First-principles data

formula	system	method	remark	⟨d⟩ of the stretching bonds [Å]
α-cristobalite SiO2(101) with 4.9 single silanols per nm²	band of the antisymmetric C-H stretch of CH3 bonded to O (4 modes per cell) at the reacting site after the step O-Hf(OMe)3* + H2S → O-Hf(OMe)2(SH)* + MeOH (earlier: Hf(OMe)4 monomer binds at O-H and loses OMe as MeOH), 1.6 nm² cell	GGA-PBEsol	the product may have lower forms	1.106